ScCuSi (Pnma): calculated and measured properties

Density: calculated: r2SCAN meta-GGA 4.87 g/cm³; DFT (PBE) 4.8 g/cm³; derived from the RPA on the volume (on r²SCAN's orbitals) 4.84 g/cm³; r²SCAN+rVV10 4.9 g/cm³ | lab: 4.81 g/cm³ (TiNiSi type, X-ray density, X-ray diffraction)